DFT results

| compound | space group | functional | theoretical VBM–CBM gap [eV] |
|---|---|---|---|
| PdPtTe2O6 | P-1 | revM06 | 4.25 |
| KNa2CuO2 | I4mm | LDA+U | 1.79 |